Simulation summary

initially bare tetragonal SrTiO3(001), SrO-ended, after replacing 5.0 O per nm² by 2 Cl each, reaction O(surface) + Cl2(g) → 2 Cl(surface) + 1/2 O2(g), 1.21 nm² cell / RPBE//r2SCAN+rVV10 (remark: not checked against measurements; a rebuilt layer, which a real surface needn't reach) / mean energy of reaction for building up this coverage from zero: -1.63 eV
Rh(100) + 0.9 I/nm² (adsorbed on the bare surface), reaction I(g) → I(surface), simulation cell with a 1.15 nm² cross-section parallel to the surface / RPBE//r2SCAN+rVV10 (remark: r2SCAN+rVV10 missed its lab check) / mean energy of reaction for building up this coverage from zero: -3.02 eV
diamond(100)-(2×1), with one H on each dimer atom, after replacing 11.9 H per nm² by Br, reaction H(surface) + 1/2 Br2(g) → Br(surface) + 1/2 H2(g), 1.01 nm² cell / rev-vdW-DF2//r2SCAN+rVV10 (remark: r2SCAN+rVV10 missed its lab check on metals; a rebuilt layer, which a real surface needn't reach) / mean energy of reaction for building up this coverage from zero: 1.26 eV
hydroxylated α-Al2O3(1-102), with 4.1 terminal OH and 4.1 bridging OH per nm², after adsorbing 0.8 HCl per nm², reaction HCl(g) → HCl(surface, split or whole), 1.22 nm² cell / RPBE//r2SCAN+rVV10 (remark: not checked against measurements; the starting surface has a lower form) / mean energy of reaction for building up this coverage from zero: -1.42 eV
initially bare GaN(10-10), after replacing 2 N by 3 O at 3.0 places per nm², reaction 2 N(surface) + 3/2 O2(g) → 3 O(surface) + N2(g), simulation cell with a 0.99 nm² cross-section parallel to the surface / HSE06//r2SCAN+rVV10 (remark: not checked against measurements) / mean energy of reaction for building up this coverage from zero: -8.37 eV
initially bare Ge(100), with buckled dimers (p(2×2)), after adsorbing 9.4 N per nm², reaction 1/2 N2(g) → N(surface), 1.28 nm² cell / HSE06//r2SCAN+rVV10 (remark: r2SCAN+rVV10 missed its lab check on metals; a rebuilt layer, which a real surface needn't reach) / interval-averaged reaction energy (coverage from 6.2/nm² to the current coverage): 0.08 eV